Simulation summary

NiFeTi₂O₆ (P1) by r2SCAN+U -> density 4.91 g/cm³, energy above competing phases 5 meV/atom